First-principles data

Within HSE06-D3(BJ)//r2SCAN+rVV10, the reaction Ru(tmm)(CO)3 → Ru(tmm)(CO)2* + CO (Ru(tmm)(CO)3 = tricarbonyl(trimethylenemethane)ruthenium) at a full inhibitor layer of butanoic acid (bound by nPrCOOH + NH2* → C4H7O2* + NH3; 4.3 per nm²), less one molecule per cell, on non-crystalline Si3N4 with 4.3 surface NH2 and 4.3 surface NH per square nanometer (1.16 nm² cell) (remark: not checked against measurements; its edge-sharing tetrahedra may be unusually reactive; one patch of a glass that a learned potential made; the slab has a lower form) is found to have a TS energy relative to separated reactants of 1.67 eV, a reaction barrier from the adsorbed state of 2.28 eV, a ΔE_TS, inhibited minus uninhibited surface, each at its best site of 0.83 eV, a final-state energy with products adsorbed, relative to reactants at infinite separation of 0.88 eV and an energy of the separated products relative to the separated reactants of 0.99 eV.
Within rev-vdW-DF2//r2SCAN+rVV10, the reaction [C11H19O2]* + Ru(EtCp)2 → EtCp* + [C11H19O2]Ru(EtCp)* (Ru(EtCp)2 = bis(ethylcyclopentadienyl)ruthenium) at a full inhibitor layer of 2,2,6,6-tetramethyl-3,5-heptanedione (enol) (bound by Hthd + OH* → C11H19O2* + H2O; 1.4 per nm²), less one molecule per cell, on amorphous SiO2 with 4.1×10¹⁴ OH/cm² (1.45 nm² cell) (remark: not checked against measurements; from a constrained structure, not a true saddle; one patch of a glass that a learned potential made; the slab has a lower form) is found to have a TS energy relative to separated reactants of 5.48 eV and a reaction barrier from the adsorbed state of 6.41 eV.
Within optB88-vdW//r2SCAN+rVV10, the reaction [C2H5S]* + HfCp(NMe2)3 → NMe2* + [C2H5S]Hf(C5H5)(NMe2)2 (HfCp(NMe2)3 = (cyclopentadienyl)tris(dimethylamido)hafnium) at a full inhibitor layer of diethyl sulfide (bound by Et2S → C2H5S* + C2H5*; 2.7 per nm²) on W (110), bare (1.48 nm² cell) (remark: not checked against measurements; from a constrained structure, not a true saddle) is found to have a TS energy relative to separated reactants of 2.00 eV and a reaction barrier from the adsorbed state of 2.93 eV.
The reaction HfCp(NMe2)3 → Hf(C5H5)(NMe2)2* + NMe2* (HfCp(NMe2)3 = (cyclopentadienyl)tris(dimethylamido)hafnium) at a full inhibitor layer of 1-hexyne (bound by BuCCH → C6H9* + ½ H2; 6.3 per nm²), less one molecule per cell, on Ru (0001), bare (1.57 nm² cell) was studied in r2SCAN+rVV10 (remark: not checked against measurements; a structure isn't fully relaxed; a surface atom is drawn up, over an unknown barrier; from a constrained structure, not a true saddle), where its TS energy relative to separated reactants equals 6.32 eV, its reaction barrier from the adsorbed state equals 6.92 eV and its ΔE_TS, inhibited minus uninhibited surface, each at its best site equals 8.81 eV.